Relaxed structures from a DFT study of the reaction SiH4(g) → SiH3* + H* (dissociative adsorption; SiH3 goes to the Sb atom and H to the Al atom) at two bonded surface atoms (bare Al and bare Sb) on clean AlSb(110)

They can include metastable forms and reference structures, such as a clean host or a free molecule. Learned potentials proposed many of the starting structures, and made any amorphous part.

A slab (Al30H16Sb30Si), relaxed in r2SCAN+rVV10 with the first 24 atoms held:
77
Lattice="13.0637 0 0 0 12.3166 0 0 0 25" pbc="T T F"
H 2.177 3.626 6
H 6.532 3.626 6
H 10.886 3.626 6
H 2.177 9.784 6
H 6.532 9.784 6
H 10.886 9.784 6
H 0 0.912 6.114
H 4.355 0.912 6.114
H 8.709 0.912 6.114
H 0 7.071 6.114
H 4.355 7.071 6.114
H 8.709 7.071 6.114
Al 0 0 7.404
Al 4.355 0 7.404
Al 8.709 0 7.404
Sb 2.177 4.619 7.404
Sb 6.532 4.619 7.404
Sb 10.886 4.619 7.404
Al 0 6.158 7.404
Al 4.355 6.158 7.404
Al 8.709 6.158 7.404
Sb 2.177 10.777 7.404
Sb 6.532 10.777 7.404
Sb 10.886 10.777 7.404
Al 2.177 3.003 9.549
Al 10.888 3.002 9.548
Al 2.179 9.16 9.547
Al 6.533 9.16 9.548
Al 10.887 9.16 9.549
Sb 0.003 1.464 9.606
Sb 4.356 1.467 9.605
Sb 8.711 1.465 9.604
Al 6.535 3.003 9.551
Sb 0.003 7.622 9.608
Sb 4.356 7.623 9.601
Sb 8.71 7.621 9.607
Al 4.359 6.065 11.738
Sb 2.18 4.518 11.763
Sb 6.539 4.518 11.762
Sb 10.888 4.517 11.76
Al 0.003 6.069 11.755
Al 8.713 6.071 11.756
Sb 2.182 10.683 11.755
Sb 6.534 10.684 11.756
Sb 10.888 10.68 11.76
Al 0.002 12.23 11.752
Al 4.358 12.237 11.754
Al 8.712 12.234 11.754
Sb 0.008 1.483 13.921
Sb 4.361 1.498 13.921
Sb 8.707 1.489 13.923
Sb 0.006 7.644 13.921
Sb 4.356 7.635 13.886
Sb 8.71 7.648 13.919
Al 2.179 3.041 14.019
Al 10.89 3.03 14.013
Al 6.535 3.053 14.028
Al 2.189 9.19 13.998
Al 6.524 9.19 14.001
Al 10.891 9.191 14.01
Al -0.001 5.606 15.587
Al 8.705 5.612 15.589
Al 0.004 11.762 15.584
Al 4.368 11.774 15.578
Al 8.718 11.764 15.582
Al 4.346 5.731 15.711
Sb 2.193 10.492 16.35
Sb 2.176 4.336 16.359
Sb 10.884 4.333 16.358
Sb 6.525 4.354 16.368
Sb 6.537 10.487 16.354
Sb 10.892 10.485 16.364
H 4.32 7.143 17.094
Si 3.882 7.174 18.549
H 2.418 7.364 18.566
H 4.615 8.313 19.141
H 4.28 5.885 19.153
